First-principles data

## β-MoSi2 [P6222], electrons
r2SCAN+SOC results
remark: The undoped crystal's own electrons and holes change the coefficient by 10 μV/K or more up to 10¹⁹ per cm³ at 300 K, up to 10²⁰ at 600 K and up to 10²⁰ at 900 K, and the second set's often at heavier doping and lower temperature too. Those values, of which some even have their sign reversed, hang on the gap, and on giving electrons and holes the same relaxation time. HSE06 gives these bands a gap of 0.54 eV
900 K Seebeck coefficient when doped to 1e+18 carriers per cubic centimeter: 29 μV/K
900 K Seebeck coefficient when doped to 1e+19 carriers per cubic centimeter: 11 μV/K
900 K Seebeck coefficient when doped to 1e+20 carriers per cubic centimeter: -121 μV/K
900 K Seebeck coefficient when doped to 1e+21 carriers per cubic centimeter: -104 μV/K

## NiCoF4 [Cmmm], at 600 K
r2SCAN+U results
phonon frequency below which 50% of the heat is carried: 99 cm-1
phonon frequency below which 90% of the heat is carried: 227 cm-1